DFT results

When pseudomorphic Os/Ta(100) is calculated with r²SCAN+rVV10, the in-plane misfit strain with respect to bcc (100) of the same atomic volume (positive in tension) is 8.7 %.

When benzoic acid adsorbed on pristine Ru(0001) (1.01 nm² supercell) is calculated with transition-state theory on optB88-vdW//r²SCAN+rVV10 (remark: not checked against measurements), the Arrhenius activation energy of molecular desorption at 250 °C is 2.61 eV, the log10 of the first-order rate constant for molecular desorption in s⁻¹ at 150 °C is -11.7, the log10 of the first-order rate constant for molecular desorption in s⁻¹ at 250 °C is -5.7, the log10 of the first-order rate constant for molecular desorption in s⁻¹ at 350 °C is -1.7 and the log10 of the first-order rate constant for molecular desorption in s⁻¹ at 450 °C is 1.2.

We ran rev-vdW-DF2 on the decomposition of surface-bound CH₃C(CH)OH to surface-bound CH₃C(CH)O and hydrogen adatom on Ir(111) (remark: not checked against measurements) and found that its surface reaction energy ΔE, each adsorbate in its own cell is -0.52 eV.

When gaseous MoO2(NMe2) (name: (dimethylamido)dioxomolybdenum) is calculated with PBE0-D3(BJ)//ωB97X-D3(BJ) (remark: not checked against measurements), the ionisation energy (vertical) is 8.31 eV, the adiabatic ionisation potential (AIP) is 7.97 eV, the vertical electron affinity is 1.24 eV, the adiabatic electron affinity is 1.40 eV and the VDE (anion) is 1.44 eV.

When the Si-N bond-breaking step in wet etching of SiCN (modeled by the Si(NH₂)₃-N(CH₃)SiH₃ cluster) by liquid water (associative pathway in pure water, 3 extra explicit H2O) is calculated with LC-ωPBE-D3(BJ)/SMD//B3LYP-D4 (remark: this method missed its lab check; the change with temperature is unreliable; probably overstates the barrier, as another protonated group would leave first; ωB97M-V's Si-N barriers are far below those from measured etch rates), the per-bond log10 TST rate (rate in s⁻¹) in water alone at T = 80 °C is -1.9 and the per-bond log10 TST rate (rate in s⁻¹) in water alone at T = 160 °C is 0.3.

We ran transition-state theory on HSE06-D3(BJ)//r²SCAN+rVV10 on the reaction O-H* + HfCp2Cl2 → O-Hf(C5H5)2Cl* + HCl (HfCp2Cl2 = dichlorobis(cyclopentadienyl)hafnium) on OH-terminated a-MoO₃ (4.1 OH/nm²) as a model for molybdenum native oxide (cell footprint 1.46 nm², gas pressure set to 10 Pa) (remark: r2SCAN+rVV10 missed its lab check on sticking probabilities; from a constrained structure, not a true saddle; one patch of a glass that a learned potential made; with estimated vibrations) and found that its log10 of net reaction events per site per second at 150 °C, disregarding competing reactions is 4.1, its log10 of net reaction events per site per second at 250 °C, disregarding competing reactions is 4.0, its log10 of net reaction events per site per second at 350 °C, disregarding competing reactions is 3.7 and its log10 of net reaction events per site per second at 450 °C, disregarding competing reactions is 3.2.

We ran r2SCAN meta-GGA on a H interstitial neighboring a H interstitial in hafnon (HfSiO₄) (charge -2, C2 symmetry, local vibrational mode: the 2nd highest of 4, shared by the defect's H and H) and found that its mode kinetic energy fraction on the second of the defect's two H atoms is 0.49, its fraction of the mode's kinetic energy on one of the two H atoms of the defect is 0.48 and its tilt of the oscillation direction away from the c-axis for the other H atom of the defect complex is 66 °.

When the reaction [C2H3O2]H* + Ru(EtCp)2 → [C2H3O2]Ru(EtCp)* + EtCpH (Ru(EtCp)2 = bis(ethylcyclopentadienyl)ruthenium) at a full inhibitor layer of acetic acid (bound by AcOH + OH* → C2H3O2* + H2O; 3.9 per nm²), less one molecule per cell, on amorphous Ta2O5 with 4.7 OH per nm² (1.27 nm² cell) is calculated with r²SCAN+rVV10 (remark: not checked against measurements; from a constrained structure, not a true saddle; one patch of a glass that a learned potential made; the slab has a lower form), the energy of the transition state with respect to the separated reactants is 0.97 eV and the energy barrier with respect to the adsorbed state is 2.39 eV.